RbScSiO4 (I-4, No. 82), compare: mixture
functional: DFT (PBEsol)
volume in PBEsol: 18.79 Å³ per atom
formation energy in PBEsol: -2.927 eV per atom